Relaxed structures from a DFT study of these cases:
- N on O's site with added H near the interface of amorphous Al2O3 on amorphous InGaZnO4
- N on O's site near the interface of amorphous Al2O3 on amorphous InGaZnO4

They can include metastable forms and reference structures, such as a clean host or a free molecule. Learned potentials proposed many of the starting structures, and made any amorphous part.

A periodic cell (Al52Ga20HIn20NO157Zn20, charge +4, net moment 2 μB), relaxed in r2SCAN:
271
Lattice="11 0 0 0 11 0 0 0 25.6374" pbc="T T T"
O 0.279 10.072 0.146
Ga 8.363 3.62 0.192
O 7.531 9.518 0.28
In 2.62 3.951 0.546
Zn 3.591 0.418 0.658
O 5.705 7.184 0.712
Zn 6.87 0.285 0.787
In 9.417 9.158 0.999
O 9.05 5.151 1.086
Ga 5.69 5.281 1.075
In 10.964 6.088 1.072
In 3.573 7.545 1.078
O 1.338 7.749 1.102
O 5.739 3.198 1.253
O 3.834 5.412 1.343
O 9.125 2.478 1.5
Zn 0.008 2.623 1.472
O 3.283 9.786 1.678
Zn 1.389 9.754 1.773
O 3.346 2.049 1.894
O 0.997 4.222 2.09
O 0.739 0.961 2.335
O 5.686 0.254 2.437
O 9.572 7.463 2.398
O 8.845 10.593 2.516
Ga 5.243 2.067 2.597
Zn 8.441 5.78 2.825
O 6.455 5.562 2.861
O 4.374 7.69 3.102
Ga 10.364 0.207 3.332
Ga 2.24 1.547 3.286
Zn 8.757 2.847 3.3
O 0.333 9.56 3.449
O 1.041 6.565 3.547
In 4.283 9.824 3.537
O 7.067 2.058 3.648
Ga 1.378 4.756 3.829
Ga 10.663 7.78 3.818
Zn 5.096 4.698 3.949
Zn 2.887 7.035 4.149
In 7.424 10.906 4.147
O 4.588 2.712 4.332
O 9.462 4.369 4.269
O 3.243 5.116 4.347
In 6.154 7.35 4.285
O 2.885 0.226 4.395
O 1.569 2.837 4.407
O 9.919 1.448 4.609
O 6.061 9.405 4.561
O 8.115 6.934 4.91
O 3.003 8.666 5.168
Zn 1.301 9.507 5.158
Ga 6.235 2.507 5.254
Zn 10.781 3.172 5.371
O 6.399 4.307 5.505
O 10.842 8.013 5.621
O 8.857 10.082 5.581
In 2.95 3.638 5.829
O 1.022 4.769 5.857
In 8.431 5.095 5.921
O 6.733 0.954 5.993
O 5.192 6.719 6.085
Zn 3.004 0.342 6.344
In 9.916 0.531 6.648
In 8.895 8.232 6.618
Zn 0.512 6.438 6.697
O 0.936 10.649 6.703
In 3.963 8.116 6.954
O 10.156 2.613 7.143
O 3.064 2.085 7.165
Zn 5.9 5.386 7.342
O 9.6 6.247 7.339
O 4.318 10.256 7.292
O 1.816 7.664 7.598
In 6.572 10.681 7.605
N 4.057 4.449 7.685
O 7.146 8.65 7.703
O 7.612 4.426 7.763
Ga 0.9 9.291 7.986
O 3.314 5.278 8.218
O 8.538 0.482 8.272
O 10.166 8.928 8.473
O 5.997 1.855 8.601
Ga 4.218 2.263 8.609
In 8.025 2.549 8.574
In 0.215 3.01 8.914
Zn 8.73 5.504 9.014
O 4.302 8.208 9.06
Ga 4.018 10.07 9.212
O 5.917 5.981 9.251
O 0.158 0.98 9.388
O 2.044 9.632 9.399
O 3.622 0.853 9.62
Zn 2.25 7.543 9.57
In 6.431 8.055 9.609
O 9.431 3.78 9.705
O 5.934 10.215 9.669
O 1.709 3.893 9.931
Ga 9.987 7.95 10.072
Zn 1.79 0.365 10.215
O 8.344 7.043 10.188
O 0.454 6.905 10.332
In 9.502 0.197 10.351
O 4.365 3.461 10.364
Zn 6.189 0.944 10.505
Ga 4.7 5.407 10.463
O 7.987 1.651 10.604
O 3.185 6.46 10.836
H 4.959 2.963 10.97
Ga 2.573 3.054 11.333
O 9.768 9.365 11.262
In 1.151 5.48 11.697
O 2.122 1.39 11.782
In 9.148 2.976 11.787
O 3.374 9.443 11.866
Zn 7.571 6.39 12.033
Ga 4.23 7.615 12.016
O 5.886 8.537 11.986
O 5.257 1.326 12.144
O 5.448 5.973 12.07
O 0.018 3.699 12.255
O 10.082 1.009 12.366
O 8.14 4.65 12.44
Zn 4.897 10.436 12.529
O 2.796 4.335 12.56
Ga 0.808 1.185 13.024
Ga 9.787 8.994 13.092
O 8.279 7.854 13.219
Ga 2.24 9.121 13.335
O 0.505 8.276 13.398
Zn 4.337 4.945 13.496
O 3.219 7.377 13.502
Ga 5.985 2.045 13.656
O 7.847 2.213 13.699
O 0.465 5.66 13.674
Ga 6.657 8.52 13.79
O 5.882 3.85 13.947
O 1.443 10.73 13.911
Al 0.013 4.021 14.105
Al 7.723 4.146 14.082
O 6.2 10.287 14.07
O 0.719 2.395 14.356
O 9.493 10.057 14.558
Al 0.576 7.03 14.689
In 9.278 1.156 14.876
O 9.377 3.821 14.87
O 7.429 5.667 15.03
O 3.095 9.281 15.085
O 5.693 7.685 15.225
O 5.313 1.524 15.331
O 4.111 5.745 15.341
Al 3.617 7.559 15.329
O 10.147 7.315 15.644
Al 6.141 0.001 15.699
O 3.021 3.438 15.743
O 1.943 6.815 15.728
Al 1.92 10.469 15.66
Al 5.808 5.79 15.853
O 0.636 4.283 16.005
Al 1.349 2.541 16.074
Al 2.416 5.086 16.06
Al 8.578 6.572 16.099
Al 9.78 9.066 16.054
O 7.794 0.362 16.238
O 2.217 1.045 16.278
O 8.128 8.359 16.319
Al 4.564 2.835 16.359
O 0.425 9.724 16.364
O 10.481 1.912 16.544
Al 9.765 3.621 16.708
O 5.724 4.173 16.749
O 5.478 9.82 16.805
Al 6.479 8.307 16.945
O 8.893 5.191 17.201
O 8.038 2.853 17.258
O 3.927 7.706 17.283
O 6.663 6.476 17.359
Al 7.245 4.367 17.641
O 2.679 10.21 17.664
Al 7.876 1.201 17.801
O 2.478 5.244 17.824
Al 4.136 9.355 17.846
O 4.266 1.994 17.863
Al 2.614 1.104 18.114
O 1.507 2.619 18.053
Al 0.936 9.628 18.073
Al 2.693 6.908 18.32
O 10.299 3.556 18.525
O 10.15 9.133 18.545
O 6.449 0.587 18.636
O 1.355 8.006 18.573
Al 10.859 1.823 18.658
Al 1.137 4.346 18.656
O 6.722 8.566 18.72
O 9.29 0.86 18.792
O 0.842 0.238 18.858
O 0.1 5.785 18.913
Al 7.191 6.852 19.161
O 7.434 4.808 19.343
Al 9.432 5.089 19.253
Al 10.678 7.48 19.284
Al 5.078 1.588 19.409
O 8.926 6.882 19.351
O 4.513 9.405 19.626
Al 9.448 10.328 19.648
O 3.349 0.94 19.839
Al 6.358 10.034 19.779
O 3.43 6.775 19.925
O 1.9 4.272 20.321
O 5.897 2.907 20.392
O 5.926 6.465 20.358
O 0.456 1.923 20.515
O 7.97 10.189 20.518
Al 0.945 0.229 20.744
Al 4.792 7.814 20.724
Al 6.113 4.71 20.791
O 5.574 0.441 20.871
Al 3.781 10.555 20.919
O 9.739 4.712 20.976
O 0.103 7.522 21.007
O 2.08 9.871 20.968
Al 2.934 5.523 21.06
O 10.44 10.39 21.075
Al 1.334 3.053 21.461
O 6.11 8.857 21.467
Al 6.488 1.803 21.72
O 4.353 4.635 21.674
Al 0.035 5.801 21.833
Al 1.667 8.172 21.788
O 3.581 8.198 22.025
Al 7.544 9.588 22.114
O 8.157 2.324 22.202
O 1.801 6.295 22.162
O 7.149 4.869 22.316
O 2.72 2.425 22.44
Al 8.816 4.149 22.401
O 0.492 4 22.631
O 3.941 10.912 22.735
O 0.926 0.456 22.827
Al 10.471 10.068 22.797
Al 4.112 3.41 22.931
O 8.988 8.954 22.911
O 7.049 0.089 23.086
O 5.569 2.416 23.132
O 9.806 5.944 23.12
Al 2.577 0.847 23.267
O 0.725 8.826 23.269
Al 4.142 7.893 23.646
Al 8.359 1.364 23.708
O 5 6.412 23.707
Al 6.557 5.73 23.758
Al 9.239 7.413 23.788
Al 5.379 10.806 23.77
O 9.771 0.341 23.997
O 9.281 3.587 24.143
Al 0.057 3.859 24.287
O 7.566 7.12 24.283
O 5.37 9.104 24.267
O 4.005 3.438 24.713
Al 0.46 0.651 24.751
O 2.826 8.101 24.779
O 2.276 0.597 24.945
Al 1.037 8.425 25
Al 5.689 2.662 25.063
O 6.658 4.541 25.132
O 5.208 0.794 25.25
O 7.456 1.933 25.162
O 0.445 2.38 25.212
O 0.998 5.01 25.222
O 10.248 7.717 25.231
Al 6.553 8.218 25.253

A periodic cell (Al52Ga20HIn20NO157Zn20, charge +4, net moment 2 μB), relaxed in r2SCAN:
271
Lattice="11 0 0 0 11 0 0 0 25.6374" pbc="T T T"
O 0.287 10.076 0.149
Ga 8.371 3.622 0.192
O 7.539 9.518 0.283
In 2.626 3.953 0.542
Zn 3.602 0.419 0.663
O 5.718 7.184 0.727
Zn 6.878 0.285 0.786
In 9.422 9.159 1.006
O 9.054 5.158 1.081
Ga 5.699 5.281 1.073
In 10.966 6.096 1.072
In 3.578 7.544 1.086
O 1.341 7.754 1.107
O 5.747 3.205 1.25
O 3.843 5.411 1.343
O 9.128 2.491 1.512
Zn 0.011 2.631 1.476
O 3.283 9.79 1.681
Zn 1.39 9.76 1.78
O 3.346 2.059 1.89
O 0.989 4.241 2.087
O 0.739 0.97 2.339
O 5.683 0.257 2.428
O 9.557 7.463 2.417
O 8.849 10.602 2.515
Ga 5.248 2.071 2.589
Zn 8.454 5.755 2.833
O 6.462 5.559 2.878
O 4.363 7.694 3.106
Ga 10.364 0.221 3.338
Ga 2.243 1.558 3.286
Zn 8.748 2.847 3.312
O 0.334 9.574 3.456
In 4.278 9.831 3.542
O 7.056 2.063 3.647
O 1.039 6.591 3.553
Ga 1.377 4.779 3.817
Ga 10.656 7.799 3.827
Zn 5.09 4.687 3.93
In 7.421 10.899 4.14
Zn 2.882 7.054 4.17
O 4.585 2.729 4.315
O 9.408 4.387 4.293
O 3.243 5.134 4.328
In 6.148 7.353 4.277
O 2.889 0.24 4.4
O 1.557 2.849 4.396
O 6.061 9.4 4.541
O 9.91 1.469 4.61
O 8.083 6.952 4.979
O 3.001 8.685 5.186
Zn 1.295 9.524 5.174
Ga 6.213 2.479 5.255
Zn 10.768 3.197 5.372
O 6.397 4.276 5.553
O 10.823 8.037 5.629
O 8.863 10.09 5.574
In 2.929 3.66 5.81
O 1 4.793 5.822
O 6.697 0.909 5.961
In 8.399 5.109 5.968
O 5.192 6.771 6.099
Zn 3.016 0.359 6.35
In 9.889 0.551 6.65
In 8.865 8.257 6.639
Zn 0.527 6.465 6.67
O 0.919 10.68 6.712
In 3.947 8.144 6.992
O 3.115 2.115 7.13
O 10.146 2.634 7.152
Zn 5.82 5.362 7.268
O 9.629 6.242 7.328
O 4.284 10.268 7.341
N 3.938 4.615 7.582
O 1.793 7.708 7.595
In 6.53 10.736 7.661
O 7.141 8.705 7.783
O 7.542 4.541 7.893
Ga 0.866 9.325 7.992
O 3.196 5.425 8.137
O 8.522 0.516 8.28
O 6.004 1.822 8.489
O 10.137 8.918 8.471
Ga 4.229 2.314 8.59
In 7.998 2.584 8.588
In 0.234 2.938 8.94
Zn 8.954 5.505 9.018
O 4.328 8.222 9.1
Ga 3.989 10.091 9.274
O 0.099 0.913 9.408
O 5.724 5.93 9.369
O 2.016 9.608 9.419
H 6.515 5.397 9.537
O 3.554 0.9 9.614
Zn 2.154 7.529 9.563
O 9.451 3.75 9.705
In 6.408 8.158 9.698
O 5.879 10.313 9.751
O 1.734 3.749 9.991
O 4.443 3.392 10.121
Ga 9.944 7.929 10.063
O 8.274 7.016 10.161
Zn 1.724 0.312 10.253
O 0.35 6.784 10.271
In 9.414 0.203 10.375
Zn 6.024 1.16 10.516
O 7.916 1.674 10.62
Ga 4.424 5.168 10.707
O 3.085 6.502 10.843
Ga 2.957 2.797 11.164
O 9.729 9.352 11.246
In 1.221 5.294 11.58
O 2.097 1.353 11.781
In 9.079 2.978 11.814
O 3.384 9.447 11.846
Zn 7.49 6.384 12.039
Ga 4.209 7.609 11.999
O 5.896 8.525 11.972
O 5.393 5.992 12.084
O 5.157 1.3 12.22
O 3.148 4.292 12.214
O 10.882 3.797 12.274
O 10.055 1.036 12.434
O 8.021 4.634 12.417
Zn 4.935 10.407 12.52
Ga 0.814 1.224 13.046
Ga 9.795 8.93 13.065
O 8.269 7.814 13.203
O 0.531 8.24 13.32
Ga 2.254 9.153 13.328
O 3.246 7.422 13.527
Zn 4.33 4.941 13.579
Ga 5.941 2.06 13.671
O 7.82 2.232 13.727
O 0.876 5.557 13.675
Ga 6.666 8.502 13.801
O 1.388 10.727 13.927
O 5.861 3.847 14.021
Al 0.037 4.06 14.088
Al 7.696 4.155 14.092
O 6.226 10.269 14.076
O 0.878 2.513 14.291
O 9.487 9.993 14.522
Al 0.68 6.994 14.6
In 9.24 1.086 14.822
O 9.393 3.942 14.827
O 7.401 5.671 15.043
O 3.107 9.322 15.084
O 5.715 7.697 15.248
O 5.306 1.514 15.357
O 4.106 5.771 15.363
Al 3.627 7.595 15.351
O 10.183 7.258 15.483
Al 1.906 10.473 15.671
Al 6.138 10.993 15.701
O 3.028 3.466 15.752
O 1.951 6.866 15.772
Al 5.799 5.807 15.901
Al 8.642 6.523 16.026
Al 9.821 9.001 15.985
Al 1.35 2.557 16.052
O 0.622 4.298 16.054
Al 2.4 5.113 16.066
O 7.798 0.336 16.232
O 2.201 1.052 16.279
O 8.199 8.288 16.34
O 10.463 1.922 16.395
Al 4.566 2.845 16.371
O 0.421 9.696 16.377
Al 9.774 3.623 16.671
O 5.716 4.182 16.782
O 5.506 9.809 16.82
Al 6.534 8.305 16.962
O 8.042 2.856 17.217
O 8.899 5.197 17.195
O 3.931 7.72 17.288
O 6.627 6.48 17.404
Al 7.256 4.369 17.643
O 2.679 10.212 17.665
Al 7.894 1.206 17.779
O 2.488 5.25 17.831
Al 4.146 9.365 17.846
O 4.253 1.996 17.87
Al 2.607 1.103 18.116
O 1.486 2.61 18.054
Al 0.932 9.621 18.094
Al 2.704 6.916 18.321
O 10.286 3.538 18.511
O 6.466 0.606 18.633
Al 1.139 4.351 18.637
O 1.364 8.003 18.597
O 10.172 9.126 18.599
Al 10.876 1.836 18.736
O 6.775 8.586 18.731
O 9.313 0.866 18.775
O 0.852 0.239 18.877
O 0.097 5.778 18.913
Al 7.207 6.859 19.168
O 7.455 4.789 19.348
Al 9.436 5.079 19.263
Al 10.684 7.474 19.309
Al 5.082 1.593 19.408
O 8.937 6.869 19.384
O 4.533 9.407 19.624
Al 9.46 10.339 19.659
O 3.35 0.938 19.846
Al 6.377 10.048 19.777
O 3.451 6.778 19.923
O 1.908 4.272 20.312
O 5.901 2.908 20.395
O 5.947 6.467 20.366
O 0.465 1.924 20.542
O 7.981 10.224 20.533
Al 4.809 7.814 20.726
Al 0.964 0.223 20.768
Al 6.128 4.71 20.789
O 5.58 0.444 20.868
Al 3.796 10.553 20.921
O 9.76 4.695 20.984
O 0.115 7.51 21.029
O 2.095 9.861 20.975
Al 2.949 5.522 21.05
O 10.448 10.402 21.09
Al 1.356 3.061 21.466
O 6.127 8.861 21.468
Al 6.496 1.803 21.719
O 4.366 4.639 21.671
Al 0.053 5.792 21.845
Al 1.683 8.166 21.795
O 3.599 8.195 22.03
Al 7.557 9.594 22.117
O 8.166 2.321 22.201
O 1.823 6.289 22.164
O 7.161 4.867 22.316
O 2.74 2.426 22.44
Al 8.823 4.14 22.401
O 0.519 4.004 22.64
O 3.955 10.911 22.738
O 0.947 0.456 22.83
Al 10.481 10.065 22.807
Al 4.128 3.417 22.93
O 8.999 8.953 22.916
O 7.058 0.089 23.093
O 5.583 2.422 23.134
O 9.821 5.939 23.131
Al 2.597 0.852 23.273
O 0.737 8.826 23.276
Al 8.37 1.366 23.71
O 5.011 6.407 23.721
Al 4.152 7.888 23.652
Al 6.57 5.729 23.758
Al 9.249 7.411 23.79
Al 5.39 10.8 23.775
O 9.786 0.345 23.998
O 9.292 3.578 24.142
Al 0.066 3.864 24.291
O 7.576 7.12 24.285
O 5.378 9.1 24.275
O 4.016 3.441 24.713
Al 0.474 0.656 24.755
O 2.835 8.098 24.786
O 2.288 0.603 24.95
Al 1.046 8.429 25.007
Al 5.699 2.663 25.06
O 6.672 4.541 25.132
O 5.216 0.796 25.249
O 7.467 1.933 25.166
O 0.457 2.386 25.219
O 1.006 5.018 25.223
O 10.253 7.722 25.238
Al 6.562 8.214 25.259

A periodic cell (Al52Ga20HIn20NO157Zn20, charge +4, net moment 2 μB), relaxed in r2SCAN:
271
Lattice="11 0 0 0 11 0 0 0 25.6374" pbc="T T T"
O 7.547 9.531 0.143
O 0.417 10.175 0.148
In 2.63 3.812 0.463
Zn 3.602 0.439 0.641
O 6.097 7.024 0.742
Ga 5.729 5.04 0.821
O 9.091 5.382 0.754
Zn 6.961 0.298 0.891
In 9.455 9.425 0.875
In 3.644 7.524 1.049
O 5.701 3.074 1.069
In 0.014 6.191 1.124
O 1.437 7.788 1.16
O 3.937 5.329 1.355
O 8.964 2.798 1.519
Zn 10.864 2.803 1.473
O 3.21 9.832 1.626
Zn 7.868 6.549 1.742
O 3.208 2.137 1.826
Zn 1.316 9.708 1.903
O 0.579 1.105 2.303
O 0.744 4.364 2.297
O 9.181 7.851 2.299
O 5.633 0.367 2.425
O 8.632 10.856 2.37
Ga 5.149 2.165 2.544
O 6.668 5.168 2.561
Zn 8.078 3.702 2.939
O 4.365 7.682 3.015
Ga 10.174 0.374 3.241
Ga 2.117 1.574 3.244
Zn 4.822 5.158 3.321
O 0.065 9.685 3.445
In 4.259 9.837 3.431
O 0.462 6.781 3.468
O 6.952 2.295 3.668
Ga 0.14 5.009 3.903
Zn 2.432 7.218 3.899
Ga 10.032 7.968 3.933
O 4.473 3.197 4.003
In 7.278 0.204 4.22
O 3.104 0.411 4.281
O 9.461 4.281 4.345
In 6.279 7.51 4.372
O 1.358 2.607 4.548
O 5.993 9.539 4.529
O 3.477 5.747 4.563
O 9.67 1.221 4.759
O 8.292 7.148 4.941
O 2.824 8.763 5.007
Ga 5.997 2.901 5.152
In 2.645 4.029 5.151
Zn 1.125 9.647 5.167
Zn 10.598 2.856 5.374
O 6.412 4.635 5.504
H 4.446 6.296 5.599
O 0.802 4.99 5.664
O 10.649 8.252 5.672
O 5.946 1.19 5.863
Zn 3.991 0.634 5.976
In 8.436 5.187 5.952
O 8.248 10.28 5.981
O 5.092 6.844 6.168
Zn 0.406 6.61 6.688
In 9.854 0.467 6.792
N 3.772 3.368 6.813
In 8.833 8.313 6.848
O 0.762 10.645 6.768
In 3.748 8.296 6.891
O 10.166 2.58 7.244
O 3.405 2.153 7.253
O 4.414 10.278 7.273
Zn 5.892 5.331 7.441
O 9.573 6.287 7.392
O 1.75 7.709 7.588
In 6.639 10.682 7.574
O 4.339 4.031 7.797
O 7.648 4.379 7.787
O 7.019 8.549 7.762
Ga 0.851 9.351 8.068
O 8.541 0.45 8.419
O 10.134 8.913 8.595
O 6.141 1.699 8.666
In 8.082 2.536 8.686
Ga 4.458 2.31 8.963
In 0.246 2.974 9.037
O 4.22 8.214 8.987
Zn 8.727 5.472 9.061
Ga 4.057 10.08 9.216
O 5.859 5.959 9.278
O 2.036 9.626 9.439
O 0.151 0.948 9.512
O 3.618 0.828 9.621
Zn 2.284 7.56 9.626
In 6.349 8.016 9.668
O 5.931 10.165 9.724
O 9.457 3.779 9.788
O 1.788 3.845 9.992
O 8.335 6.997 10.233
Ga 9.997 7.877 10.168
Zn 1.82 0.345 10.279
O 0.493 6.858 10.373
In 9.518 0.147 10.486
O 4.485 3.406 10.467
Ga 4.733 5.244 10.523
Zn 6.244 0.882 10.621
O 8.031 1.613 10.722
O 3.228 6.379 10.821
Ga 2.852 2.988 11.34
O 9.786 9.3 11.348
In 1.22 5.354 11.683
O 2.184 1.389 11.814
In 9.154 2.944 11.873
O 3.403 9.331 11.875
Zn 7.565 6.323 12.047
Ga 4.247 7.496 12.046
O 5.914 8.436 12.027
O 5.47 5.897 12.113
O 5.285 1.137 12.247
O 0.014 3.646 12.301
O 10.111 0.96 12.519
O 8.134 4.603 12.512
O 2.833 4.255 12.618
Zn 4.944 10.286 12.574
Ga 0.884 1.182 13.05
Ga 9.822 8.898 13.158
O 8.326 7.741 13.281
Ga 2.277 9.063 13.344
O 0.554 8.218 13.434
Zn 4.378 4.858 13.53
O 3.247 7.305 13.544
Ga 6.002 1.974 13.677
O 0.579 5.589 13.699
O 7.869 2.168 13.765
Ga 6.707 8.414 13.829
O 1.484 10.684 13.915
O 5.895 3.767 14.045
Al 0.054 3.976 14.126
Al 7.739 4.07 14.145
O 6.276 10.17 14.12
O 0.761 2.358 14.405
O 9.524 9.968 14.608
Al 0.655 6.964 14.702
In 9.348 1.078 14.857
O 9.425 3.795 14.905
O 7.455 5.578 15.107
O 3.136 9.226 15.105
O 5.74 7.597 15.273
O 5.364 1.435 15.369
O 4.141 5.678 15.38
Al 3.659 7.499 15.352
O 10.213 7.244 15.647
Al 1.945 10.409 15.651
Al 6.216 10.925 15.717
O 3.062 3.369 15.775
O 1.989 6.767 15.79
Al 5.828 5.712 15.907
Al 1.395 2.488 16.104
O 0.676 4.233 16.072
Al 2.463 5.024 16.078
Al 8.66 6.489 16.088
Al 9.828 8.983 16.085
O 7.865 0.303 16.258
O 2.235 0.972 16.3
Al 4.617 2.762 16.364
O 8.189 8.251 16.37
O 0.471 9.65 16.39
O 10.524 1.86 16.589
Al 9.818 3.578 16.73
O 5.752 4.101 16.814
O 5.55 9.752 16.837
Al 6.526 8.219 16.966
O 8.962 5.156 17.245
O 8.092 2.815 17.27
O 3.98 7.657 17.291
O 6.677 6.386 17.429
Al 7.302 4.332 17.652
O 2.725 10.146 17.703
Al 7.934 1.158 17.803
O 2.526 5.188 17.844
Al 4.189 9.303 17.848
O 4.293 1.904 17.86
Al 2.648 1.031 18.117
O 1.554 2.558 18.074
Al 0.988 9.562 18.092
Al 2.739 6.859 18.305
Al 10.899 1.772 18.639
O 10.345 3.511 18.575
O 1.4 7.943 18.617
O 10.206 9.072 18.594
O 6.511 0.531 18.655
Al 1.19 4.287 18.661
O 6.791 8.501 18.74
O 9.332 0.82 18.822
O 0.877 0.183 18.863
O 0.164 5.722 19.021
Al 7.258 6.8 19.178
Al 9.491 5.032 19.316
Al 10.731 7.428 19.344
Al 5.104 1.5 19.384
O 7.517 4.707 19.374
O 8.983 6.816 19.424
O 4.579 9.338 19.632
Al 9.516 10.293 19.673
Al 6.427 9.97 19.774
O 3.383 0.86 19.851
O 3.525 6.726 19.889
O 2.003 4.205 20.3
O 5.922 2.814 20.366
O 5.997 6.389 20.363
O 0.51 1.887 20.529
O 8.033 10.127 20.531
Al 1.013 0.196 20.721
Al 6.156 4.625 20.727
Al 4.869 7.753 20.692
O 5.599 0.335 20.871
Al 3.829 10.471 20.93
Al 3.025 5.47 21.005
O 2.123 9.819 20.983
O 9.777 4.694 21.096
O 0.149 7.476 21.073
O 10.508 10.376 21.102
Al 1.435 3.002 21.448
O 6.202 8.746 21.477
O 4.442 4.599 21.647
Al 6.491 1.686 21.667
Al 1.738 8.133 21.794
Al 0.184 5.744 21.871
O 3.673 8.16 22.008
O 8.182 2.11 22.141
O 1.945 6.28 22.119
Al 7.65 9.457 22.104
O 7.2 4.731 22.236
Al 8.764 3.84 22.26
O 2.838 2.345 22.36
O 0.711 4.008 22.633
Al 10.595 10.061 22.826
O 3.974 10.817 22.766
O 0.98 0.452 22.869
Al 4.186 3.359 22.874
O 9.13 8.903 22.911
O 5.615 2.314 23.08
O 7.086 10.921 23.093
Al 2.647 0.828 23.257
O 0.853 8.822 23.296
O 10.329 5.97 23.416
Al 6.673 5.676 23.636
Al 4.191 7.79 23.62
Al 8.342 1.157 23.682
O 5.109 6.348 23.79
Al 9.449 7.389 23.826
Al 5.422 10.666 23.783
O 9.83 0.299 24.037
O 9.316 3.646 23.967
O 7.71 7.063 24.124
Al 0.043 4.193 24.216
O 5.388 8.977 24.289
O 4.091 3.443 24.642
Al 0.506 0.814 24.756
O 2.899 8.01 24.788
O 2.324 0.856 24.947
Al 5.734 2.496 24.956
O 6.752 4.452 24.97
Al 1.122 8.481 25.039
O 7.522 1.862 25.084
Al 6.68 8.139 25.144
O 5.241 0.696 25.221
O 0.363 2.562 25.216
O 1.137 5.063 25.341
O 10.339 7.853 25.3
Ga 8.431 3.681 25.624
